First-principles data

At the DFT (PBEsol) level, Mo4Ti [C2/m] (+3% biaxial strain in the (010) plane) shows a volume of 15.8 Å³ per atom.

According to HSE06 hybrid DFT, Sc4SiSe2S [Fmmm] has a theoretical band gap of 0.00 eV.